DFT (PBE) predicts that GeCu2O4 [I-42m] has a lowest Γ-point phonon frequency excluding acoustic modes (imaginary reported as negative) of 98.30 1/cm.